Calculated properties

Compound  Symmetry  Theory  Remark  Maximum zone-center phonon frequency (no LO-TO splitting) [cm^-1]
potassium silver fluoride K₂AgF₄  Cmmm  SevenNet-0 (machine-learned potential)  without LO-TO splitting  356